First-principles data

| Compound | Space group | Theory | Remark | Ratio of bulk modulus to shear modulus | Longitudinal wave velocity [km s⁻¹] | Shear wave velocity [km s⁻¹] | Mean sound velocity vm [km s⁻¹] | Debye temperature [K] | Minimum lattice thermal conductivity [W/m·K] |
|---|---|---|---|---|---|---|---|---|---|
| TaAuZn2 | P4/mmm, no. 123 | r²SCAN | metallic, and in good metals electrons carry most of the heat | 2.78 | 4.12 | 2.03 | 2.28 | 271 | 0.73 |
| CaGaO(BO3) | Ccc2, no. 37 | r²SCAN | - | 3.26 | 6.17 | 2.88 | 3.24 | 406 | 1.2 |